## gaseous MnCp(CO)(NCMe), name: (acetonitrile)(carbonyl)(cyclopentadienyl)manganese
ωB97M-V//ωB97X-D3(BJ) results
remark: a ground state's spin is unsure
quintet–triplet electronic energy gap (E_Q − E_T): 0.29 eV